Computed values

[DFT-PBEsol] Y3Rh2Sn in P4/mmm, tetragonal: mean density of states in a window of roughly ±0.2 eV centred on EF = 0.509 states/eV per atom
[GAM] ScNiAl2 in Cmcm, orthorhombic, (001) face, 10.0-Å-thick slab: mean density of states in a window of roughly ±0.2 eV centred on EF = 0.715 states/eV per atom
[optPBE-vdW] TaNb2W3 in P4/mmm, tetragonal, (110) face, 4.5-Å-thick slab: mean density of states in a window of roughly ±0.2 eV centred on EF = 1.291 states/eV per atom
[DFT-r2SCAN] PdIn2 in Fddd, orthorhombic, (100) face, 8.2-Å-thick slab: mean density of states in a window of roughly ±0.2 eV centred on EF = 0.376 states/eV per atom
[DFT-r2SCAN] FePd4 in I4/m: mean density of states in a window of roughly ±0.2 eV centred on EF = 0.848 states/eV per atom, spin polarisation of the electronic states near the Fermi level = -72.02 %, largest atomic spin magnetic moment = 3.477 μB
[DFT-HSE06] NiAg2Al5 in R3m, rhombohedral, (11-20) face, 5.7-Å-thick slab (remark: doubtful: the cells may differ in a second way, such as a distortion that only some of them made, so their differences needn't come from the stated change): mean density of states in a window of roughly ±0.2 eV centred on EF = 0.314 states/eV per atom
[DFT-r2SCAN] BaPt2GeBi in P21/m, (010) surface, 9.3 Å film: mean density of states in a window of roughly ±0.2 eV centred on EF = 0.471 states/eV per atom
[mBEEF] AlB2-type VB2 in P6/mmm, hexagonal, (10-11) face, 7.8-Å-thick slab: mean density of states in a window of roughly ±0.2 eV centred on EF = 0.317 states/eV per atom
[vdW-DF-C09] BaPtBi3 in Pmn21, orthorhombic, (010) face, 6.5-Å-thick slab: mean density of states in a window of roughly ±0.2 eV centred on EF = 0.718 states/eV per atom
[r²SCAN+SOC] Pd2In in Pnma, orthorhombic, (010) face, 4.2-Å-thick slab (remark: doubtful: the cells may differ in a second way, such as a distortion that only some of them made, so their differences needn't come from the stated change): mean density of states in a window of roughly ±0.2 eV centred on EF = 0.454 states/eV per atom
[AM05] TaO in Pm-3m, cubic, (110) face, 6.9-Å-thick slab: mean density of states in a window of roughly ±0.2 eV centred on EF = 0.662 states/eV per atom
[DFT-r2SCAN] V5Si in Cmmm, orthorhombic, (010) face, 6.1-Å-thick slab: mean density of states in a window of roughly ±0.2 eV centred on EF = 1.554 states/eV per atom